First-principles data

| compound | space group | case | theory | remark | result |
|---|---|---|---|---|---|
| Nb4CoSi | #124 | cell and coordinates from the r²SCAN meta-GGA | HSE06 + Boltzmann transport with a constant mean free path | the same calculation in r2SCAN missed its lab check; a component's sign depends on the scattering that is assumed | ordinary Hall coefficient R_0 at 295 K in a weak field parallel to a (negative for electron-like carriers) 2.39 ×10⁻¹⁰ m³/C; ordinary weak-field Hall coefficient at 295 K with the field along the c axis (negative for electron-like carriers) 3.00 ×10⁻¹⁰ m³/C; orientationally averaged weak-field ordinary Hall coefficient at 295 K 2.59 ×10⁻¹⁰ m³/C |
| BaAl2 | #227 | cell and coordinates from the r²SCAN meta-GGA | r2SCAN + Boltzmann transport with a constant relaxation time | this method missed its lab check on Hall coefficients for a constant mean free path; the mean Hall coefficient's sign depends on the scattering that is assumed | ordinary Hall coefficient R_0 in the weak-field limit at 295 K (negative for electron-like carriers) -0.377 ×10⁻¹⁰ m³/C |
| antiperovskite La3AlC | - | cell and coordinates from the r²SCAN meta-GGA | r2SCAN + Boltzmann transport with a constant mean free path | this method missed its lab check; the bands' parts of the mean Hall coefficient nearly cancel, so unequal scattering could change even its sign | ordinary Hall coefficient R_0 in the weak-field limit at 295 K (negative for electron-like carriers) 1.17 ×10⁻¹⁰ m³/C |
| B2 ScAg | Pm-3m | - | RPBE + Boltzmann transport with electron-phonon scattering | the same calculation in r2SCAN missed its lab check on Hall coefficients for a constant mean free path | ordinary Hall coefficient R_0 in the weak-field limit at 295 K (negative for electron-like carriers) 0.551 ×10⁻¹⁰ m³/C; 295 K carrier Hall mobility (phonon scattering only) 3.0 cm2/V·s |
| LuGa3 | #221 | - | r2SCAN + Boltzmann transport with electron-phonon scattering | this method missed its lab check on Hall coefficients for a constant mean free path | ordinary Hall coefficient R_0 in the weak-field limit at 295 K (negative for electron-like carriers) -2.38 ×10⁻¹⁰ m³/C; 295 K carrier Hall mobility (phonon scattering only) 19 cm2/V·s |
| PdGa5 | #140 | cell and coordinates from the r²SCAN meta-GGA | LAK + Boltzmann transport with a constant relaxation time | the same calculation in r2SCAN missed its lab check on Hall coefficients for a constant mean free path; so anisotropic that a polycrystal's value can lie far from the mean | ordinary Hall coefficient R_0 at 295 K in a weak field parallel to a (negative for electron-like carriers) 5.43 ×10⁻¹⁰ m³/C; ordinary weak-field Hall coefficient at 295 K with the field along the c axis (negative for electron-like carriers) 6.22 ×10⁻¹⁰ m³/C; orientationally averaged weak-field ordinary Hall coefficient at 295 K 5.69 ×10⁻¹⁰ m³/C |
| Heusler ScNi2Sn | #225 | cell and coordinates from the r²SCAN meta-GGA | HSE06 + Boltzmann transport with a constant relaxation time | the same calculation in r2SCAN missed its lab check on Hall coefficients for a constant mean free path | ordinary Hall coefficient R_0 in the weak-field limit at 295 K (negative for electron-like carriers) 3.48 ×10⁻¹⁰ m³/C |
| Li4Sr3Sb4 | #71 | r2SCAN-relaxed structure, a < b < c | PBEsol + Boltzmann transport with a constant relaxation time | the same calculation in r2SCAN missed its lab check on Hall coefficients for a constant mean free path; without dispersion, so weakly bound layers or chains may lie too far apart; a component's sign depends on the scattering that is assumed; so anisotropic that a polycrystal's value can lie far from the mean | ordinary Hall coefficient R_0 at 295 K in a weak field parallel to a (negative for electron-like carriers) 32.8 ×10⁻¹⁰ m³/C; low-field Hall coefficient R_0 for H ∥ b at T = 295 K 91.7 ×10⁻¹⁰ m³/C; ordinary weak-field Hall coefficient at 295 K with the field along the c axis (negative for electron-like carriers) 14.2 ×10⁻¹⁰ m³/C; orientationally averaged weak-field ordinary Hall coefficient at 295 K 46.3 ×10⁻¹⁰ m³/C |